First-principles data

Compound; Symmetry; Functional; Result
Rb₃Sc₂PuS₆ (rubidium scandium plutonium sulfide); C2/m, monoclinic; r2SCAN+rVV10; "Rb 4p orbital occupancy per atom 6.0; VBM-referenced center of mass of the occupied Rb 4p partial DOS -11.68 eV; Sc 3d orbital occupancy per atom 1.5; Pu 6d orbital occupancy per atom 2.1; Pu 5f orbital occupancy per atom 5.3; VBM-referenced center of mass of the occupied Pu 5f partial DOS -0.55 eV"
Y2Au4GaAl3; P-4m2; r2SCAN meta-GGA; "Y 4d orbital occupancy per atom 2.1; barycentre of the filled part of the Y 4d band referenced to the Fermi energy -2.30 eV; Au 5d orbital occupancy per atom 9.5; barycentre of the filled part of the Au 5d band referenced to the Fermi energy -5.60 eV; Ga 4s orbital occupancy per atom 1.2; barycentre of the filled part of the Ga 4s band referenced to the Fermi energy -6.99 eV"
Tl₃Y₂ScTe₆ (thallium yttrium scandium telluride); C2/m, monoclinic; r2SCAN+rVV10; "Te 5s orbital occupancy per atom 1.7; VBM-referenced center of mass of the occupied Te 5s partial DOS -11.42 eV; Te 5p orbital occupancy per atom 4.6; VBM-referenced center of mass of the occupied Te 5p partial DOS -2.89 eV"
Hf₂ZrTaN (hafnium zirconium tantalum nitride); P4/mmm, tetragonal; r2SCAN meta-GGA; "N 2p orbital occupancy per atom 4.1; barycentre of the filled part of the N 2p band referenced to the Fermi energy -4.93 eV"
NaSnN (sodium tin nitride); P6₃mc, hexagonal; r2SCAN+rVV10; "Sn 5s orbital occupancy per atom 1.4; VBM-referenced center of mass of the occupied Sn 5s partial DOS -5.68 eV; Sn 5p orbital occupancy per atom 1.8; VBM-referenced center of mass of the occupied Sn 5p partial DOS -2.34 eV; N 2p orbital occupancy per atom 4.3; VBM-referenced center of mass of the occupied N 2p partial DOS -2.53 eV"
Co₃Cu₃Te₂O₁₆; P1, triclinic; r2SCAN+U; "Te 5p orbital occupancy per atom 1.3; VBM-referenced center of mass of the occupied Te 5p partial DOS -6.09 eV; O 2p orbital occupancy per atom 4.9; VBM-referenced center of mass of the occupied O 2p partial DOS -3.45 eV"
Ba₃Au₄Sb₄ (barium gold antimonide); Immm, orthorhombic; r2SCAN+rVV10; "Ba 5p orbital occupancy per atom 6.0; barycentre of the filled part of the Ba 5p band referenced to the Fermi energy -13.77 eV; Au 5d orbital occupancy per atom 9.7; barycentre of the filled part of the Au 5d band referenced to the Fermi energy -4.68 eV; Sb 5s orbital occupancy per atom 1.8; barycentre of the filled part of the Sb 5s band referenced to the Fermi energy -9.25 eV"
KTeO2F; P21/c; r2SCAN meta-GGA; "K 3p orbital occupancy per atom 6.0; VBM-referenced center of mass of the occupied K 3p partial DOS -11.15 eV; Te 5s orbital occupancy per atom 1.3; VBM-referenced center of mass of the occupied Te 5s partial DOS -7.73 eV; Te 5p orbital occupancy per atom 1.9; VBM-referenced center of mass of the occupied Te 5p partial DOS -3.79 eV"
Sr₂AuAs (strontium gold arsenide); Fm3̄m, cubic; r2SCAN+rVV10; "Au 5d orbital occupancy per atom 9.9; VBM-referenced center of mass of the occupied Au 5d partial DOS -4.19 eV; As 4s orbital occupancy per atom 1.8; VBM-referenced center of mass of the occupied As 4s partial DOS -9.87 eV; As 4p orbital occupancy per atom 4.8; VBM-referenced center of mass of the occupied As 4p partial DOS -1.63 eV"
Zr₄N₃ (zirconium nitride); C2/m, monoclinic; r2SCAN meta-GGA; "Zr 4d orbital occupancy per atom 2.6; barycentre of the filled part of the Zr 4d band referenced to the Fermi energy -3.07 eV; N 2p orbital occupancy per atom 4.1; barycentre of the filled part of the N 2p band referenced to the Fermi energy -5.00 eV"
Ti₅Ir₄Pt intermetallic; P4/mmm, tetragonal; r2SCAN meta-GGA; "Ti 3d orbital occupancy per atom 2.8; barycentre of the filled part of the Ti 3d band referenced to the Fermi energy -2.67 eV; Ir 5d orbital occupancy per atom 8.0; barycentre of the filled part of the Ir 5d band referenced to the Fermi energy -3.62 eV; Pt 5d orbital occupancy per atom 8.9; barycentre of the filled part of the Pt 5d band referenced to the Fermi energy -4.16 eV"
Na₃RuO₅ (sodium ruthenium oxide); P3₁21, trigonal; r2SCAN meta-GGA; "Ru 4d orbital occupancy per atom 5.2; VBM-referenced center of mass of the occupied Ru 4d partial DOS -6.01 eV; O 2p orbital occupancy per atom 4.9; VBM-referenced center of mass of the occupied O 2p partial DOS -2.94 eV"
ScAu₂Zn₃ intermetallic; P6/mmm, hexagonal; r2SCAN meta-GGA; "Sc 3d orbital occupancy per atom 2.0; barycentre of the filled part of the Sc 3d band referenced to the Fermi energy -1.97 eV; Au 5d orbital occupancy per atom 9.7; barycentre of the filled part of the Au 5d band referenced to the Fermi energy -5.38 eV; Zn 3d orbital occupancy per atom 10; barycentre of the filled part of the Zn 3d band referenced to the Fermi energy -7.77 eV"
Ba₃Ag₄Ge₂ (barium silver germanide); C2/m, monoclinic; r2SCAN meta-GGA; "Ge 4p orbital occupancy per atom 3.8; barycentre of the filled part of the Ge 4p band referenced to the Fermi energy -1.43 eV"
CsRb₃Ag₂Bi₂ intermetallic; Pm, monoclinic; r2SCAN+rVV10; "Bi 6s orbital occupancy per atom 1.8; VBM-referenced center of mass of the occupied Bi 6s partial DOS -9.66 eV; Bi 6p orbital occupancy per atom 4.5; VBM-referenced center of mass of the occupied Bi 6p partial DOS -0.77 eV"
Rb₃Pu₂ZrSe₆ (rubidium plutonium zirconium selenide); C2/m, monoclinic; r2SCAN+rVV10; "Rb 4p orbital occupancy per atom 6.0; barycentre of the filled part of the Rb 4p band referenced to the Fermi energy -12.48 eV; Pu 6d orbital occupancy per atom 1.9; Pu 5f orbital occupancy per atom 5.5; barycentre of the filled part of the Pu 5f band referenced to the Fermi energy -0.99 eV; Zr 4d orbital occupancy per atom 2.6"
Pb₂PdSe₂O₆Cl₂; P2₁/c, monoclinic; r2SCAN meta-GGA; "Se 4p orbital occupancy per atom 2.1; VBM-referenced center of mass of the occupied Se 4p partial DOS -5.35 eV; Cl 3p orbital occupancy per atom 5.4; VBM-referenced center of mass of the occupied Cl 3p partial DOS -2.70 eV; O 2p orbital occupancy per atom 4.9; VBM-referenced center of mass of the occupied O 2p partial DOS -3.42 eV"
LaY₂AlO (lanthanum yttrium aluminum oxide); P4/mmm, tetragonal; r2SCAN meta-GGA; "Al 3p orbital occupancy per atom 2.3; barycentre of the filled part of the Al 3p band referenced to the Fermi energy -1.76 eV; O 2p orbital occupancy per atom 4.8; barycentre of the filled part of the O 2p band referenced to the Fermi energy -6.19 eV"
LiSrSnN (lithium strontium tin nitride); I4mm, tetragonal; r2SCAN meta-GGA; "Sn 5s orbital occupancy per atom 1.5; barycentre of the filled part of the Sn 5s band referenced to the Fermi energy -7.03 eV; Sn 5p orbital occupancy per atom 2.7; barycentre of the filled part of the Sn 5p band referenced to the Fermi energy -2.49 eV; N 2p orbital occupancy per atom 4.6; barycentre of the filled part of the N 2p band referenced to the Fermi energy -2.55 eV"
Zr5In3Se; P63/mcm; r2SCAN meta-GGA; "Se 4p orbital occupancy per atom 4.3; barycentre of the filled part of the Se 4p band referenced to the Fermi energy -5.33 eV"
Na₄Ti₅O₁₂ (sodium titanium oxide); C2/m, monoclinic; r2SCAN meta-GGA; "Ti 3d orbital occupancy per atom 2.0; VBM-referenced center of mass of the occupied Ti 3d partial DOS -2.81 eV; O 2p orbital occupancy per atom 4.9; VBM-referenced center of mass of the occupied O 2p partial DOS -1.96 eV"
Bi₂AlCrO₆ (bismuth aluminum chromium oxide); R3, rhombohedral; r2SCAN+U; "Cr 3d orbital occupancy per atom 4.1; VBM-referenced center of mass of the occupied Cr 3d partial DOS -2.30 eV; O 2p orbital occupancy per atom 5.1; VBM-referenced center of mass of the occupied O 2p partial DOS -3.29 eV"
MgNiVO₉P₂; Pnma, orthorhombic; r2SCAN+U; "O 2p orbital occupancy per atom 5.1; VBM-referenced center of mass of the occupied O 2p partial DOS -4.08 eV"
half-Heusler RhTiSb; F4̄3m, cubic; r2SCAN meta-GGA; "Sb 5p orbital occupancy per atom 3.7; VBM-referenced center of mass of the occupied Sb 5p partial DOS -3.44 eV"